Computed values

Compound & Symmetry & Case & Method & Remark & e²qQ/h for ¹⁷O [MHz] & net spin within the atom's Voronoi cell [electrons] \\
\hline
alpha-aluminum oxide & R$\bar{3}$c & Cl–La defect pair (Cl$_{O}$–La$_{Al}$), charge 0, spin 1/2, about C1 symmetry, nucleus: O with 3 Al at 1.82 to 1.86 Å and 1 La at 2.17 Å, 2.17 Å from the atom with the most spin & r2SCAN on HSE06 geometries & this charge is never the stable one & 3.53 & 0.062 \\